clean RuAl(110), surface Ru atom (bonded to H, 6 Al and 4 Ru; level with the adsorbate-free surface's top heavy atom) beside intact adsorbed Ru(EtCp)2, coverage 1.00 per nm² by RPBE ΔSCF on r2SCAN+rVV10 geometries (remark: its lab check passed, but had no case like this; partly dissociated, with a bond stretched by over 18%; at best metastable, as a reacted form is lower) → ruthenium 3d5/2 core-electron binding energy shift (ΔCEBE) from the same level in the substrate -0.06 eV